First-principles data

monoclinic TaVNb₂O₁₀ (space group No. 8) (at 5 GPa) was studied in vdW-DF-cx (remark: doubtful: the cells may differ in a second way, such as a distortion that only some of them made, so their differences needn't come from the stated change), where its m_e* equals 0.90 m_e. Within PET-OMAD-S (machine-learned potential), tetragonal Ga₃AlAs₄ (space group No. 115) is found to have a mean atomic volume of 22.8 Å3/atom. tetragonal PtCu₂Al₆ (space group No. 139) (at 3 GPa) was studied in rev-vdW-DF2, where its density of states within about 0.2 eV of the Fermi energy equals 0.290 states/eV per atom. cubic AuIn₃ (space group No. 223) (on the lattice of AuTl3) was studied in r²SCAN, where its average nearest-neighbor distance equals 3.086 angstrom and its mean bond length between the In site and its 14 nearest neighbours equals 3.483 angstrom.